First-principles data

r²SCAN predicts that orthorhombic Nb6O [Fddd] has a calculated band gap E_g of 0.00 eV.